Simulation summary

ZnRu6Ti5 [C2/m, No. 12], Mn substitutional on Ti (Mn(Ti)) (site 2 of 3), 1 in 10 / r²SCAN / D(E) averaged from about 0.4 eV below to about 0.4 eV above E_F: 0.497 states/eV per atom / spin polarization near the Fermi level: 6.11 % / total spin moment m_s of the cell: 2.599 μ_B / highest spin magnetic moment among all atomic sites: 3.401 μ_B
Al3MoNb2N6 [P3m1, No. 156] / HSE / D(E) averaged from about 0.4 eV below to about 0.4 eV above E_F: 0.346 states/eV per atom
Zr3Ni4Si4 [Immm], Hf substituting for Zr (12-fold site), 1 in 9 / GGA-PBEsol / D(E) averaged from about 0.4 eV below to about 0.4 eV above E_F: 0.409 states/eV per atom
Bi2Zn2Ba [I4/mmm, No. 139], neutral Ba self-interstitial (Ba(i)), 25-atom cell / AM05 / D(E) averaged from about 0.4 eV below to about 0.4 eV above E_F: 0.344 states/eV per atom
Cu11Sb3 [Pm, No. 6], Pd substitutional on Cu (Pd(Cu)) (site 6 of 6), 1 in 22 / r²SCAN / D(E) averaged from about 0.4 eV below to about 0.4 eV above E_F: 0.253 states/eV per atom
Ag2Ca [Imma, No. 74], neutral Ag on the Ca site (Ag(Ca)), 24-atom cell / HSE12 / D(E) averaged from about 0.4 eV below to about 0.4 eV above E_F: 0.314 states/eV per atom
Rh2TiSi [I4/mmm, No. 139], neutral Ti on the Rh site (Ti(Rh)), 32-atom cell / HLE17 / D(E) averaged from about 0.4 eV below to about 0.4 eV above E_F: 0.554 states/eV per atom
NiAs-type TiS, N substitutional on S (N(S)), 1 in 18 / BEEF-vdW / D(E) averaged from about 0.4 eV below to about 0.4 eV above E_F: 0.665 states/eV per atom
Ni6LaSi4 [P-6m2, No. 187], neutral Si vacancy defect (Vac(Si)) (9-fold site), 33-atom cell / optPBE-vdW / D(E) averaged from about 0.4 eV below to about 0.4 eV above E_F: 0.571 states/eV per atom
GeSiC [P-3m1], neutral C vacancy, 24-atom cell / vdW-DF-cx / D(E) averaged from about 0.4 eV below to about 0.4 eV above E_F: 0.167 states/eV per atom
GaZn2Sc [P4/mmm, No. 123] / HSE / D(E) averaged from about 0.4 eV below to about 0.4 eV above E_F: 0.440 states/eV per atom
Pd9GaSn2 [I4mm], neutral Ga-on-Sn antisite (site 2 of 2), 24-atom cell / HSEsol / D(E) averaged from about 0.4 eV below to about 0.4 eV above E_F: 0.199 states/eV per atom
Mo3B2 [P4/mbm, No. 127], Sc substitutional on Mo (Sc(Mo)) (6-fold site), 1 in 18 / HSE / D(E) averaged from about 0.4 eV below to about 0.4 eV above E_F: 0.367 states/eV per atom
Co9B2Si4 [I-42m, No. 121] / LDA / D(E) averaged from about 0.4 eV below to about 0.4 eV above E_F: 0.857 states/eV per atom / spin polarization near the Fermi level: -19.61 % / highest spin magnetic moment among all atomic sites: 0.392 μ_B
RhWNb6 [I4/mmm, No. 139], neutral Nb vacancy defect (Vac(Nb)) (8-fold site), 32-atom cell / GGA-PBEsol / D(E) averaged from about 0.4 eV below to about 0.4 eV above E_F: 0.895 states/eV per atom
Ni2VSi3 [P-4m2, No. 115], Nb substitutional on vanadium (Nb(V)), 1 in 4 / optB88-vdW / D(E) averaged from about 0.4 eV below to about 0.4 eV above E_F: 0.592 states/eV per atom
Sc3CoIn3Ge2 [P31m], As substituting for Ge, 1 in 6 / r²SCAN+SOC / D(E) averaged from about 0.4 eV below to about 0.4 eV above E_F: 0.484 states/eV per atom
A15 Mo3Ge [Pm-3n, No. 223], Ni substitutional on Ge (Ni(Ge)), 25% Ni / GGA-PBEsol / D(E) averaged from about 0.4 eV below to about 0.4 eV above E_F: 0.582 states/eV per atom
Ti4Ru5Si [P4/mmm], neutral Ru vacancy (site 1 of 3), 40-atom cell / r²SCAN / D(E) averaged from about 0.4 eV below to about 0.4 eV above E_F: 0.296 states/eV per atom
Al5Mo [R-3c, No. 167] / r²SCAN+D3(BJ)-ATM+SOC / D(E) averaged from about 0.4 eV below to about 0.4 eV above E_F: 0.241 states/eV per atom
PtFe4Hf [F-43m, No. 216], Ti substitutional on Hf (Ti(Hf)), 1 in 4 / GGA-PBEsol (remark: doubtful) / D(E) averaged from about 0.4 eV below to about 0.4 eV above E_F: 1.006 states/eV per atom / spin polarization near the Fermi level: -20.10 % / total spin moment m_s of the cell: 30.37 μ_B / highest spin magnetic moment among all atomic sites: 1.969 μ_B
epsilon-FeSi-type NiSi, In substitutional on Si (In(Si)), 1 in 16 / LDA (remark: doubtful: the average over energy may be far from the value at the Fermi level itself, and can even change the other way) / D(E) averaged from about 0.4 eV below to about 0.4 eV above E_F: 0.357 states/eV per atom
FeRh2Al3 [P4/mmm], neutral Rh vacancy, 24-atom cell / GGA-PBEsol / D(E) averaged from about 0.4 eV below to about 0.4 eV above E_F: 0.555 states/eV per atom
Zr2PtPdAl2 [P-6m2], neutral Al-on-Zr antisite, 36-atom cell / GGA-PBEsol / D(E) averaged from about 0.4 eV below to about 0.4 eV above E_F: 0.578 states/eV per atom
W4V9 [R-3m, No. 166], neutral vanadium vacancy defect (Va(V)) (6-fold site), 52-atom cell / r²SCAN / D(E) averaged from about 0.4 eV below to about 0.4 eV above E_F: 0.840 states/eV per atom
Mg2TaPd9 [P4/mmm], Zn substituting for Mg, 1 in 8 / GGA-PBEsol / D(E) averaged from about 0.4 eV below to about 0.4 eV above E_F: 0.706 states/eV per atom
SnCuHf [P31m, No. 157], Li substitutional on Cu (Li(Cu)), 1 in 9 / GGA-PBEsol / D(E) averaged from about 0.4 eV below to about 0.4 eV above E_F: 0.448 states/eV per atom
ordered CoNiGe0.5Si1.5 [Pm, No. 6], neutral Si on the Ge site (Si(Ge)), 32-atom cell / r²SCAN+rVV10+SOC / D(E) averaged from about 0.4 eV below to about 0.4 eV above E_F: 0.311 states/eV per atom
Al3NiCoIr [Amm2, No. 38] / r²SCAN+rVV10 / D(E) averaged from about 0.4 eV below to about 0.4 eV above E_F: 0.277 states/eV per atom / spin polarization near the Fermi level: 26.81 % / highest spin magnetic moment among all atomic sites: 1.085 μ_B
BiSr2F2 [I4/mmm, No. 139] / r²SCAN / D(E) averaged from about 0.4 eV below to about 0.4 eV above E_F: 0.154 states/eV per atom
Co5Rh2Ru3 [P3m1, No. 156], Fe substitutional on Ru (Fe(Ru)) (site 3 of 3), 11.1% Fe / r²SCAN / D(E) averaged from about 0.4 eV below to about 0.4 eV above E_F: 1.060 states/eV per atom / spin polarization near the Fermi level: -13.21 % / total spin moment m_s of the cell: 31.19 μ_B / highest spin magnetic moment among all atomic sites: 3.037 μ_B
MoTaSe4 [Pmma, No. 51] / BEEF-vdW / D(E) averaged from about 0.4 eV below to about 0.4 eV above E_F: 0.569 states/eV per atom